Simulation summary

## α-cristobalite SiO2(101) with 4.9 Si-CH3 per nm², recoil ejection of Si(CH3) from the surface, COM kick to Si(CH3) along the outward normal, 3 Si-O bonds to slab, group's Si at depth 2.42 Å from topmost atom, A_cell = 1.63 nm², T = 0 K
r²SCAN results
mean Si-O bond length between it and the substrate before the kick: 1.62 angstrom
intra-group Si-C bond length in the unkicked structure: 1.84 angstrom
average length of the C-H bonds within the group before the kick: 1.09 angstrom
initial net Bader charge of the group: 2.44 e
q_Bader of the kicked Si (before the kick): 3.12 e
average Bader charge on the bonded O neighbours prior to recoil: -1.62 e